Simulation summary

* clean TiN (100) facet, reaction AlHMe2 → C2H6Al* + H* (by C-H scission, with the H going to the surface's N; AlHMe2 = hydridodimethylaluminium), lateral cell area: 1.16 nm²: r2SCAN+rVV10 H-N distance of the bond formed in the reaction, in the product geometry 1.04 angstrom
* β-Si$_3$N$_4$(0001) surface terminated with 6.0 OH nm⁻² and 6.0 NH nm⁻², reaction Hacac → acac* + H* (by O-H scission, opening one of the surface's Si-N bonds; Hacac = acetylacetone (enol)), lateral cell area: 1.50 nm²: r2SCAN+rVV10 (remark: the slab has a lower form) H-N distance of the bond formed in the reaction, in the product geometry 1.01 angstrom, O-Si distance of the bond formed in the reaction, in the product geometry 1.70 angstrom